First-principles data

Crystal; System; Functional; Remark; Result
amorphous SrTiO3; reaction Sr-O + H2O → Sr-OH + H-O of one molecule with one Sr-O bond, at one 2.59 Å bond picked as typical, with the attacked Sr bonded to 7 O, and the leaving O to 1 Ti and 3 Sr at angles of 89°, 97° and 110° to the bond; r2SCAN+rVV10; "not checked against measurements; a learned potential made the glass; other bonds change too; the search is unsure in glasses with a metal"; reactant complex energy with respect to the isolated molecule and the empty glass -0.13 eV
m-HfO₂; selenium at the oxygen position (Se_O), O site, CN = 3 (Hf), d_avg = 2.08 Å, M = 0 μB (q = 0), 1 μB (q = -1); HISS; such values missed their lab check; "relaxation energy in charge state 0, from the equilibrium geometry of charge state -1 1.02 eV; S (q = 0, from the q = -1 geometry) 27; effective phonon energy ħΩ in charge state 0, along the 0/-1 configuration coordinate 31 meV; effective phonon energy ħΩ in charge state -1, along the 0/-1 configuration coordinate 28 meV"